First-principles data

| Formula | Symmetry | Functional | Remark | Result |
|---|---|---|---|---|
| CaCs2GeO4 | I-4 | DFT-r2SCAN | - | density ρ 4.48 g/cm³; ΔE vs. competing phases 11 meV atom⁻¹; cohesive energy (E_coh) 4.55 eV atom⁻¹ |
| MgSr4SiTe2Se | P63/mmc | r2SCANh | - | calculated lowest direct bandgap 1.97 eV; density ρ 4.18 g/cm³; ΔE vs. competing phases 42 meV atom⁻¹ |
| Mn4Al5Pb | P4/nmm | DFT-r2SCAN | - | volume 16 A^3/atom |
| VNi24Mg11O36 | Cmmm | r2SCAN+U | - | E_f -1.8 eV atom⁻¹ |
| La3O4Cl | P4/mmm | DFT-r2SCAN | - | E_f -3.6 eV atom⁻¹ |
| AlPr2O3N | Immm | DFT-r2SCAN | 4f moments left out | magnetic moment per atom 0.0 μB/atom |
| Cs2ZrO3 (caesium zirconate) | Cmce | r2SCAN+rVV10 | - | calculated lowest direct bandgap 4.16 eV |
| MoNbTe3I | C2/m | r2SCAN+rVV10 | - | volume 27 A^3/atom |